DFT results

When the reaction F* + Hf(NEtMe)4 → NEtMe* + HfF(NEtMe)3 (Hf(NEtMe)4 = tetrakis(ethylmethylamido)hafnium) on amorphous HfO2 with a surface F density of 6.7 nm⁻² (simulation cell cross-section 1.19 nm²) is calculated with optB88-vdW//r²SCAN+rVV10 (remark: r2SCAN+rVV10 missed its lab check on barriers; a higher saddle may lie on the way; crowded by its periodic images; one patch of a glass that a learned potential made; the slab has a lower form), the activation barrier relative to the adsorbed state is 0.63 eV and the apparent activation energy relative to the separated reactants is -2.14 eV.